DFT results

Formula, Space group, Case, Functional, ΔE_sub [eV]
Pb2SSnTe2, "P-3m1, trigonal", "Se_S, substituted fraction x = 1/4", PBEsol, 0.0